Calculated properties

v2-sregTM run on NiTa2S4 (P-3m1), 2D sheet, layer count 1 finished: theoretical bandgap energy = 0.00 eV
HISS+SOC run on BiBa2KO5(010) surface (Immm), 12.9-Å-thick slab finished: theoretical bandgap energy = 3.10 eV
PBEsol run on Rh4IrCo5La2 (C2/m) finished: theoretical bandgap energy = 0.00 eV
HSE06+D3 run on TiHf3S4Se4 (Pm) finished: theoretical bandgap energy = 0.94 eV
HISS run on Cd6S5Se (C222) finished: theoretical bandgap energy = 2.45 eV
TPSS run on CdAt2 (P-3m1), 2D sheet, 3-layer-thick film finished: theoretical bandgap energy = 1.77 eV
r2SCAN+SOC run on CsRbF4 (Cmmm) finished: theoretical bandgap energy = 0.00 eV
HSE06 run on Zr2Mo3WO16 (P1) finished: theoretical bandgap energy = 4.43 eV